DFT results

Ba8Bi15O48P in P312, No. 149, gap: HSE06, wavelength: 589, thickness: 500
functional: r2SCAN with spin-orbit coupling, by independent particles and with the shift to HSE06's gap, where absorption reaches 1 per μm
remark: 0.81 eV above the gap
threshold energy hν for an absorption coefficient of 1 per μm including the spin-orbit interaction: 3.15 eV

Pb4(CO3)Br6·H2O in P21/m, gap: HSE06, wavelength: 589, thickness: 500
functional: r2SCAN with spin-orbit coupling, by independent particles and with the shift to HSE06's gap, where absorption reaches 1 per μm
threshold energy hν for an absorption coefficient of 1 per μm including the spin-orbit interaction: 3.33 eV

HgMgTe2 in R3m, No. 160, gap: HSE06, wavelength: 589, thickness: 500
functional: r2SCAN with spin-orbit coupling, by independent particles and with the shift to HSE06's gap, where absorption reaches 1 per μm
threshold energy hν for an absorption coefficient of 1 per μm including the spin-orbit interaction: 0.88 eV